Y2AlH2 (No. 139); r2SCAN; electron-phonon resistivity at 300 K 20 μΩ·cm